Simulation summary

Within harmonic transition-state theory on RPBE//rev-vdW-DF2, the reaction of adsorbed Al(CH3)3 with adsorbed RhF6 to form adsorbed Al(CH3)3F and RhF5 on Rh(111) (remark: a lower minimum lies just before the saddle; only an estimate, as no saddle converged; further bonds break past the saddle) is found to have a log10 of the forward rate constant in s⁻¹ (200 °C, per site at unit coverages) of 10.3, a log10 of the forward rate constant in s⁻¹ (300 °C, per site at unit coverages) of 10.8 and a log10 of the forward rate constant in s⁻¹ (400 °C, per site at unit coverages) of 11.1.

The reaction O-Sn(NMe2)3* → O-Sn(NMe2)(NMeCH2)* + HNMe2 (hydrogen transfer between ligands; following O-H* + Sn(NMe2)4 → O-Sn(NMe2)3* + HNMe2; the grafted Sn is bonded to one O of the surface) on α-cristobalite SiO2(101) terminated by 4.9 non-geminal single silanol groups per nm² (1.63 nm² cell) was studied in ωB97M-V//r2SCAN+rVV10 (remark: not checked against measurements; a lower path may exist; other bonds change too), where its reverse barrier (from the adsorbed products) equals 2.40 eV.

the dissociative attachment of a free electron to TaOF2 (gas phase, products TaF2⁻ and O) was studied in B2GP-PLYP-D3(BJ)//ωB97X-D3(BJ) (remark: not checked against measurements; a ground state's spin is unsure), where its thermochemical threshold energy at 0 K equals 6.76 eV.

Within RPBE-D3//r2SCAN+rVV10, MoO2Cl2 on pristine cubic (bixbyite) In2O3(111) (coverage 0.56 per nm², reacted: split into MoO2Cl (on In and O) and Cl (on In), 1 Mo-Cl bond opened) (remark: not checked against measurements; other products may be lower) is found to have a reactive adsorption energy from the gas (negative if exothermic) of -2.70 eV.

OH adsorbed on Si(111), with one H on each top Si atom (coverage 0.87 per nm², intact) was studied in r2SCAN+rVV10 (remark: a bond of the surface opens), where its deformation energy of the surface equals 2.05 eV, its deformation energy of the adsorbate equals 0.00 eV, its interaction energy of the deformed adsorbate and surface equals -4.16 eV, its nonlocal dispersion term of the adsorption energy equals -0.08 eV, its zero-point energy change on adsorption equals 0.13 eV and its highest harmonic wavenumber of the adsorbate equals 3824 cm-1.

Within DFT (PBEsol), germanium substituting for yttrium next to a vacant yttrium site in cubic Y2O3 (Ia-3) (in the lowest form on its migration path) (remark: a rival form or path lies close; not checked against measurements) is found to have a lowest principal value of the elastic dipole (positive if it expands the crystal) (charge -2, Fermi level at the valence band top) of -6.5 eV, a middle principal value of the elastic dipole (positive if it expands the crystal) (charge -2, Fermi level at the valence band top) of -3.1 eV and a highest principal value of the elastic dipole (positive if it expands the crystal) (charge -2, Fermi level at the valence band top) of 0.6 eV.

rutile-phase TiO2 doped substitutionally with 1 La in place of Ti and interstitially with 1 H per 16 formula units (lowest arrangement found, stress-free, space group P1, the ideal rutile cell's axes a ≤ b) was studied in r2SCAN+rVV10 (remark: not checked against measurements; the rutile cell is partly reconstructed; the rutile cell can't hold a distortion that may lower it; undoped rutile TiO2 comes out much too soft; includes local shifts around the defects), where its mean polar displacement of Ti along a equals 0.007 Å, its mean polar displacement of Ti along b equals 0.026 Å and its mean polar displacement of Ti along c equals 0.036 Å.

Within r2SCAN+rVV10//rev-vdW-DF2, CH3O/Ni(111) (0.85 nm² cell) (remark: not checked against measurements; its magnetic state may differ from rev-vdW-DF2's) is found to have a mean formation energy per adsorbate (4.7 per nm², against CH4(g), H2O(g) and H2(g)) of 0.26 eV, a mean formation energy per adsorbate (5.9 per nm², against CH4(g), H2O(g) and H2(g)) of 0.44 eV, a mean formation energy per adsorbate (7.1 per nm², against CH4(g), H2O(g) and H2(g)) of 0.53 eV and a mean formation energy per adsorbate (10.6 per nm², against CH4(g), H2O(g) and H2(g)) of 0.97 eV.

Within ωB97X-D3(BJ), gaseous Zr(OMe)3⁺ (singlet, cation of: trimethoxozirconium) is found to have a Zr-O distance (center to ligand) of 1.872 Å and a O-Zr-O angle of 113 degrees.

a neutral Ni atom interacting with a neutral I atom in vacuum (lowest electronic state found, relative to the separate atoms) was studied in scalar-relativistic LDA (remark: not checked against measurements), where its interaction energy (0.3 Å apart) equals 9078.0 eV, its interaction energy (0.35 Å apart) equals 6097.4 eV, its interaction energy (0.4 Å apart) equals 4276.2 eV, its interaction energy (0.45 Å apart) equals 3047.8 eV, its interaction energy (0.5 Å apart) equals 2168.6 eV and its interaction energy (0.6 Å apart) equals 1167.3 eV.

Within scalar-relativistic MP2, a neutral Cl atom interacting with a neutral Bi atom in vacuum (lowest electronic state found, head-on collision, by centre-of-mass energy) (remark: not checked against measurements; lacks spin-orbit coupling, which matters here) is found to have a distance of closest approach (at 1 eV) of 1.903 Å, a distance of closest approach (at 3 eV) of 1.826 Å, a distance of closest approach (at 10 eV) of 1.660 Å, a distance of closest approach (at 30 eV) of 1.439 Å and a distance of closest approach (at 100 eV) of 1.144 Å.

wurtzite Al0.67Sc0.33N doped with Hf (18.8% of cation sites), charge-compensated by cation vacancies (6.25% of cation sites) (stress-free, one quasi-random Al20Sc16Hf9N48 cell, single domain) was studied in r2SCAN+rVV10, where its clamped-ion piezoelectric constant e33 equals -0.08 C/m², its internal-strain part of the piezoelectric constant e33 equals 5.24 C/m² and its clamped-ion elastic constant C33 equals 351 GPa.

Within DD-PBE0 on HSE06 geometries, lanthanum substituting for zirconium in monoclinic ZrO2 (P2_1/c) (charge +2, spin 3/2, about C1 symmetry) (remark: a lower, rearranged state exists) is found to have a net spin on all the La atoms of 0.04 electrons, a net spin on all the O atoms of 3.07 electrons and a net spin on all the Zr atoms of -0.11 electrons.

Mg-substituted polar orthorhombic Hf0.5Zr0.5O2 with Mg on 3.12% of cation sites and 1.56% of the O sites vacant to compensate it (stress-free, one quasi-random Zr16Hf15MgO63 cell, uniform polarization reversal through the tetragonal structure) was studied in DFT (PBEsol) (remark: the same calculation in r2SCAN+rVV10 missed its lab check; real films switch at far lower fields), where its intrinsic coercive field from the path's steepest slope (forward) equals 11.1 MV/cm and its intrinsic coercive field from the path's steepest slope (backward) equals 9.9 MV/cm.

the formation of surface-bound C6H6 and O from adsorbed cyclo[CH(O)CHCHCHCHCH] on Ir(211) was studied in harmonic transition-state theory on r2SCAN+rVV10//rev-vdW-DF2 (remark: the same calculation in rev-vdW-DF2 missed its lab check on barriers), where its log10 of the forward rate constant in s⁻¹ (200 °C) equals 1.9, its log10 of the forward rate constant in s⁻¹ (300 °C) equals 3.8, its log10 of the forward rate constant in s⁻¹ (400 °C) equals 5.2 and its log10 of the backward rate constant in s⁻¹ (300 °C, per site at unit coverages) equals -7.0.

Within scalar-relativistic Hartree-Fock, a neutral Al atom interacting with a neutral Mn atom in vacuum (lowest electronic state found, relative to the separate atoms) (remark: not checked against measurements) is found to have an interaction energy (1 Å apart) of 66.99 eV, an interaction energy (1.1 Å apart) of 44.39 eV, an interaction energy (1.2 Å apart) of 30.00 eV, an interaction energy (1.3 Å apart) of 20.90 eV, an interaction energy (1.4 Å apart) of 14.98 eV and an interaction energy (1.5 Å apart) of 10.95 eV.

Within r2SCAN with a full core hole, an O atom (neighbours Ga at 1.88 Å (which has 4 O), Zn at 1.94 Å (4 O), Ga at 2.07 Å (5 O)) in amorphous In-Ga-Zn oxide (In:Ga:Zn = 3:1:2) (defect-free, quenched sample 4, 1 eV broadening, energy scale calibrated to ZnO's measured peak) (remark: not checked against measurements; a learned potential made the glass) is found to have a peak cross-section of the O K-edge absorption (1st of 4 peaks) of 1.22 Mb, a peak cross-section of the O K-edge absorption (2nd of 4 peaks) of 0.74 Mb, a peak cross-section of the O K-edge absorption (3rd of 4 peaks) of 0.41 Mb and a peak cross-section of the O K-edge absorption (4th of 4 peaks) of 0.46 Mb.

The model's 2 O atoms bonded to one Hf, one Si and one Zr in the amorphous SiO2 on the channel's lower face in a stack of Hf0.5Zr0.5O2/SiO2 gate stack on Si(001) was studied in PBEsol on HSE06 geometries (remark: atoms' shifts narrowly missed their lab check; one small model of the interface; includes this model's interface dipole), where its mean initial-state O 1s binding-energy shift (relative to the mean line inside the amorphous SiO2 on the channel's upper face) equals 0.15 eV, its lowest initial-state O 1s binding-energy shift (relative to the mean line inside the amorphous SiO2 on the channel's upper face) equals 0.07 eV and its highest initial-state O 1s binding-energy shift (relative to the mean line inside the amorphous SiO2 on the channel's upper face) equals 0.23 eV.

Within r2SCAN+rVV10, an m-HfO2 (-111) slab in vacuum (P21/c, 5 cation layers) (2×1 cell, bare) (remark: not checked against measurements; the k-mesh can miss a band edge) is found to have an ionisation energy (mean of both faces) of 6.85 eV, an electron affinity (mean of both faces) of 2.62 eV and a calculated band gap (counting any surface states) of 4.22 eV.

An O atom (bonded to 4 In; 2.82 Å from the defect) at an O vacancy holding two H (charge 0; as two H on metals; the missing O was bonded to 2 In and 2 Zn; nearest metals Zn at 2.0 Å, In at 2.1 Å, In at 2.2 Å, Zn at 2.5 Å and Zn at 3.4 Å) in amorphous InGaZnO_x (In/Ga/Zn molar ratio 2/1/1) was studied in r2SCAN meta-GGA (remark: not checked against measurements; a learned potential made the glass; with the core hole its sign may differ), where its initial-state O 1s binding-energy shift (relative to its element's mean in the defect-free film) equals 0.07 eV and its initial-state O 1s binding-energy shift (relative to the same atom without the defect) equals 0.09 eV.

a Si dangling bond (backed by three N) near the interface of SiO2 on Si3N4 (model 2) (5.4 Å into the amorphous Si3N4 from interface 1) was studied in TASK (remark: one site in one model; a metastable level in HSE06; the defect moves or rebonds away from this site; the same calculation in HSE06 missed its lab check), where its transition level above valence band of amorphous Si3N4 (0/-1) equals 0.77 eV.

Within r2SCAN+rVV10 on rescaled rev-vdW-DF2 geometries, tantalum replacing one host atom in the outermost plane of the niobium (110) surface (remark: the same calculation in rev-vdW-DF2 missed its lab check on pure metals) is found to have a substitution energy (Ta taken from solid Ta, Nb returned to solid Nb) of 0.19 eV and a segregation energy (from the like site 4.6 Å deep, negative if this site is favored) of 0.21 eV.

An O atom (bonded to C and Si; one of 3 alike) of intact adsorbed Si(OEt)4 on bare α-Al2O3 (0001) substrate (coverage 0.73 per nm²) was studied in PBEsol ΔSCF on r2SCAN+rVV10 geometries (remark: its lab check passed, but had no case like this), where its core-level O 1s binding energy (from the vacuum level of the adsorbate-free surface, calibrated to one measured line) equals 538.08 eV and its core-level O 1s binding-energy shift (relative to the substrate's own line) equals 2.62 eV.

A surface Al atom (bonded to 6 Ru and 2 Al, and to Cl and Mo of the adsorbate; level with the adsorbate-free surface's top heavy atom) beside reacted MoCl5 (split into Cl4Mo (on Al and Ru) and Cl (on Al and Ru)) on clean RuAl(110) surface (coverage 1.00 per nm²) was studied in RPBE ΔSCF on r2SCAN+rVV10 geometries (remark: its lab check passed, but had no case like this; other products may be lower), where its core-level Al 2p3/2 binding-energy shift (relative to the substrate's own line) equals 0.61 eV.

the reaction Ti(CH3)2Cp2* → Ti(CH2)(CH3)Cp2* + H* on Al-terminated Al3Ti(110) was studied in r2SCAN+rVV10//rev-vdW-DF2 (remark: the same calculation in rev-vdW-DF2 missed its lab check; it probably has a faster way to split), where its activation barrier from the adsorbed reactant equals 1.18 eV and its energy of the transition state relative to the gas-phase reactant equals 0.50 eV.

Oxygen substituting for antimony in B3 AlSb (charge -1, O relaxed off the site, no free-carrier scattering, 1e20 defects/cm³) was studied in r2SCAN + T-matrix and Boltzmann transport (remark: this method missed its lab check on dopants that give free carriers; the defect's scattering is probably a little low), where its lattice thermal conductivity at 200 K equals 13.7 W/(m K), its lattice thermal conductivity at 400 K equals 9.64 W/(m K) and its lattice thermal conductivity at 600 K equals 7.70 W/(m K).

Ta_5 cluster adsorbed on a freestanding MoS2 monolayer with a top-side S vacancy concentration of 1/16 (lowest form found, unreacted with the surface) was studied in rev-vdW-DF2 (remark: the same calculation in r2SCAN+rVV10 missed its lab check; rests on an intact structure that is metastable against reacting with the surface), where its energy per atom relative to the bulk metal equals 2.20 eV and its binding energy per atom against free atoms (positive if bound) equals 6.06 eV.

Within ωB97X-D3(BJ), the ligand redistribution RuCl4(g) + AlH3(g) → RuHCl3(g) + AlH2Cl(g) (remark: a ground state's spin is unsure) is found to have a Ru-H distance (new bond in the first product) of 1.52 Å, a Ru-H Mayer bond order (new bond in the first product) of 0.95 and a Hirshfeld charge on the Ru in the first product of 0.44 e.

Within PBE0-D3(BJ)//ωB97X-D3(BJ), the gas-phase dissociative ionization e⁻ + SnH3Ph → SnH2Ph⁺ + H + 2 e⁻ (remark: not checked against measurements) is found to have a thermochemical threshold energy at 0 K of 9.78 eV.

Within B2GP-PLYP-D3(BJ)//ωB97X-D3(BJ), the gas-phase bond fission of CH2(SiH3)2 yielding SiH3CH2SiH2 + H (parent molecule: 1,3-disilapropane) (remark: not checked against measurements) is found to have a bond dissociation energy at 0 K of 3.81 eV.

An In atom (bonded to 5 O; 3.31 Å from the defect) at interstitial H (charge -1; as a hydroxyl; nearest metals Zn at 2.6 Å, Ga at 2.6 Å, Ga at 2.7 Å, In at 3.3 Å and In at 3.3 Å) in amorphous InGaZnO_x (In/Ga/Zn molar ratio 1/3/2) was studied in r2SCAN meta-GGA (remark: such values missed their lab check, which had only other elements; a learned potential made the glass; metals trap two of the electrons, and in HSE06 such forms are almost never as stable as charge +1), where its quadrupole coupling C_Q of ¹¹⁵In equals 286 MHz and its field-gradient asymmetry η equals 0.43.

the gas-phase reaction Mo((CH3)3CN)2Cl2 → Mo((CH3)3CN)Cl2 + (CH3)3CN was studied in rev-vdW-DF2//PBE0-D3(BJ) (remark: not checked against measurements; a species has a lower, rearranged form), where its reaction enthalpy at 298 K equals 479.3 kJ/mol.